Simulation summary

PBEsol ΔSCF on r2SCAN+rVV10 geometries gives a surface Pt atom (bonded to 9 Pt, and to Ru of the adsorbate; 1.2 Å below the adsorbate-free surface's top heavy atom; one of 2 alike) beside the adsorbed product of the step RuCp2 → Ru(C5H5)* + C5H5* on O-covered Pt(111) (0.25 ML, fcc sites, 2×2) (areal coverage of 0.94 per square nanometer) (remark: its lab check passed, but had no case like this; the program warned about the relaxation's electronic state; the product may have lower forms) a BE(Pt 4f7/2) relative to the Fermi edge with single-line experimental calibration of 70.90 eV and a Pt 4f7/2 core-level shift with respect to the substrate line of -0.16 eV.